DFT results

Sr-Ca-Ag compound SrCaAg6 [Pmm2]; MS1; density of states within about 0.4 eV of the Fermi energy 0.375 states/eV per atom
CoVO4 (cobalt vanadium oxide) [C2/m], (100) face, 16.6 Å film; DFT-LDA; IP 7.71 eV
Sr2PtNiO6 (strontium platinum nickel oxide) [R-3], (11-20) face, 8.3 Å film; PET-OMAD-S (machine-learned potential); specific surface energy 1.00 J/m²
Cu2SiS3 [Cmc2_1], Te on the S site (TeS) (next to 3 Cu and 1 Si), 1 in 18; r²SCAN; calculated largest energy gap near the Fermi level 1.386 eV; calculated energy of the lowest unoccupied state relative to the highest occupied state 1.386 eV [measured: undoped Cu2SiS3 (phase not stated): band gap = 2.56 eV]
Sr-Li-Au-Sn compound Sr3Li2AuSn3 [R32]; HSE; ΔHf -0.61 eV per atom
Zr2AlSi2 (zirconium aluminum silicide) [Immm], (100) face, 3.9 Å film; r2SCAN+SOC; density of states within about 0.2 eV of the Fermi energy 0.727 states/eV per atom
HfPt2O6 (hafnium platinum oxide) [P-31m], (10-11) face, 12.5 Å film; r²SCAN; average distance from each atom to its closest neighbor 1.985 Å; geometric slab thickness excluding atomic radii 11.89 Å; shortest interatomic distance 1.920 Å
strontium orthostannate(110) surface [Cmce], 7.8 Å film; MACE-MPA-0 (machine-learned potential); specific surface energy 1.05 J/m²
Fe-Ni compound Fe3Ni [Immm], (010) face, 9.8 Å film; mBEEF; density of states within about 0.2 eV of the Fermi energy 0.751 states/eV per atom; spin polarization near the Fermi level -59.68 %; highest spin moment of any atom 2.928 Bohr magnetons
Sn11Si (tin silicide) [C2]; MACE-MPA-0 (machine-learned potential); average volume per atom 30.5 Å³/atom
Ti-Mn-Fe compound TiMnFe4 [F-43m], Nb on the Ti site (NbTi), 1 in 4; r²SCAN (remark: doubtful); cell length a 6.780 Å; average distance from the dopant site to its 16 nearest neighbors 2.849 Å; relative change in volume per atom 0.769 %
Ag-Al compound Ag4Al5 [P-1], (001) face, 13.5 Å film; r²SCAN (remark: doubtful); density of states within about 0.2 eV of the Fermi energy 0.302 states/eV per atom
Mo-Ir compound MoIr2 [Pnma], (100) face, 4.8 Å film; r²SCAN; average distance from each atom to its closest neighbor 2.620 Å; geometric slab thickness excluding atomic radii 2.916 Å; shortest interatomic distance 2.593 Å
SrGe2I6 [C2/m], freestanding sheet, 2 layers; vdW-DF2; conduction band minimum below the vacuum level 4.08 eV
CuBiO2 [C2/m]; AM05; hole effective mass mh* harmonically averaged over directions 1.805 m_0
Ca-Pd-Ag compound Ca2Pd3Ag [R-3m], neutral Pd vacancy (VPd), 24-atom cell, from the pure elements; r²SCAN; formation energy 1.91 eV
LaCu2GeSi [I4mm], Al substituting for Si, 1 in 5; r2SCAN+rVV10; substitutional energy 0.54 eV
BaNi2SnSb (barium nickel tin antimonide) [P4/nmm], (100) face, 4.5 Å film; BEEF-vdW; density of states within about 0.2 eV of the Fermi energy 0.941 states/eV per atom
CaIr2GaSi [P4/nmm], (100) surface, 6.2 Å film; HSE; density of states within about 0.2 eV of the Fermi energy 0.289 states/eV per atom
barium hafnium sulfide(10-10) surface [R-3c], 8.1 Å film; HSEsol; conduction band minimum below the vacuum level 3.93 eV
Ti-Pd-Ag compound Ti2Pd3Ag [P4/mmm], (101) face, 11.0 Å film; EAM (force field); specific surface energy 1.54 J/m²
Ca2AuZn4Si3 (calcium gold zinc silicide) [P-4m2]; r2SCAN+SOC; density of states within about 0.4 eV of the Fermi energy 0.240 states/eV per atom
Y2Co3Ge [R-3m], neutral Co-on-Y antisite, 24-atom cell; HSE; spin polarization near the Fermi level 6.81 %; net spin magnetic moment per cell 16.2 Bohr magnetons; highest spin moment of any atom 1.883 Bohr magnetons
ScZrFeSiGe [Cm]; GGA-PBEsol; density of states within about 0.4 eV of the Fermi energy 0.703 states/eV per atom; ΔE_mix vs. C2/m ScZrFeGe2 and C2/m ScZrFeSi2 0.279 meV/atom
NbMoS4 (niobium molybdenum sulfide) [Cm]; rev-vdW-DF2; average volume per atom 18.4 Å³/atom
Sr2Pt3Al4Ge (strontium platinum aluminum germanide) [P-4m2], In on the Ge site (InGe), 1 in 4; r²SCAN; density of states within about 0.4 eV of the Fermi energy 0.462 states/eV per atom
MgNi4P2 [R-3m], (11-20) surface, 7.5 Å film; r²SCAN; density of states within about 0.2 eV of the Fermi energy 0.688 states/eV per atom
Y3VO7 (yttrium vanadium oxide) [C222_1], neutral O vacancy (Vac_O) (site 1 of 5), 44-atom cell, from the pure elements; WC (remark: doubtful: it includes the strain energy of another functional's geometry); formation energy 5.69 eV
RhTe6Cl3 [R-3c], neutral native Cl interstitial (Cl_i), 40-atom cell; r2SCAN+D3(BJ); maximum host-atom displacement 1.096 Å
Hf-Ti-Bi compound HfTiBi [Pnma], neutral Bi antisite on the Hf site (BiHf), 24-atom cell; HISS; density of states within about 0.4 eV of the Fermi energy 0.460 states/eV per atom
RaS2 (radium sulfide) [C2/c], (010) face, 9.6 Å film; GGA-PBEsol; conduction band minimum below the vacuum level 2.64 eV
NaBaSrO6At [F-43m]; r²SCAN; electron band mass 0.47 m_0